DFT results

HfZrSi2O8 (space group I-4m2), neutral O vacancy (site 2 of 2), 36-atom cell / HSE06@PBE / calculated largest energy gap near the Fermi level: 3.990 eV / calculated highest occupied to lowest unoccupied eigenvalue gap: 3.990 eV
Ti4Fe3Co (space group Im-3m) / DFT-PBE / density of states within about 0.4 eV of the Fermi energy: 0.583 states/eV per atom / near-EF spin polarization: 25.32 % / largest single-site spin moment (m_max): 0.657 μ_B